DFT results

delta-AuSn (P63/mmc), (10-10) surface, 18.8 Å film by PET-MAD-S 1.6 (machine-learned potential) → surface formation energy 0.68 J/m²
stishovite (silicon dioxide) (No. 136), (100) face, 4.2 Å thin film by non-SCC DFTB (tight binding) → surface formation energy 0.93 J/m² [observed: SiO2 (amorphous): mean surface energy = 0.27 J/m² (surface enthalpy)]
HgS (P3221), Bi substituting for S, 1 in 12 by HSE06@PBE → calculated E_gap (HOMO-LUMO) 0.816 eV, net spin magnetization integrated over the cell 1 μ_B, maximum spin magnetic moment on a single atom 0.241 μ_B
MoCo2B4 (Immm), (001) surface, 18.5 Å film by DFT (LDA) → electronic density of states near the Fermi level (within about 0.2 eV) 0.346 states/eV per atom
AgAlO2 (Pna21) by SevenNet-l3i5+D3(BJ) (machine-learned potential) → ΔHf -1.91 eV per atom
CdHfCl6 (cadmium hafnium chloride) (No. 146) by PBE+D3(BJ) → lowest zone-centre optic mode frequency (negative when imaginary) 40.92 cm^-1
BiScSTe2 (No. 160), neutral sulfur vacancy (6-fold site), 30-atom host supercell, chemical potentials taken from the elemental phases by DFT (LDA) (remark: doubtful: it includes the strain energy of another functional's geometry) → E_f 4.27 eV
hexagonal-diamond Ge (P63/mmc), (10-10) surface, 6.9 Å film, hydrogen-capped by DFT (LDA) → ionisation energy 4.04 eV
ordered ZnS0.5Te0.5 (No. 156), (11-20) face, 8.1 Å thin film by DFT (PBEsol) → ionisation energy 5.50 eV
MgO (magnesia), neutral hydrogen interstitial, 32 atoms/cell by DFT (PBE) → net spin magnetization integrated over the cell 1 μ_B, maximum spin magnetic moment on a single atom 0.271 μ_B
BAl2As2Sb (Imm2), (100) surface, 7.8 Å film by TPSS (remark: doubtful: it includes the strain energy of another functional's geometry) → surface formation energy 0.70 J/m²
Sb3AsTa4O16 (No. 3) by MACE-MPA-0 (machine-learned potential) → frequency of the highest optical mode at Γ in the computed cell 898.8 cm^-1